Computed values

Cd$_{8}$SSe$_{2}$Te$_{5}$ (Pmm2), Sb-for-Te substitution (site 1 of 3), substitution level 1/10 / AK13 / calculated gap between filled and empty levels 0.000 eV
Ga4Al3AsSb6 (P1), neutral As-on-Al antisite (site 1 of 3), 42-atom cell / HSE12s / calculated gap between filled and empty levels 0.000 eV / net spin moment of the cell 0.002 μB / largest spin moment on one atom 0.000 μB
BaCrO$_{6}$Se (C2), neutral native O interstitial, 27-atom supercell / GGA-PBEsol / calculated gap between filled and empty levels 0.306 eV
Tl2InTiCl6 (R-3), I substituting for Cl, 1 in 18 / HISS / calculated gap between filled and empty levels 3.370 eV / net spin moment of the cell 3 μB / largest spin moment on one atom 0.885 μB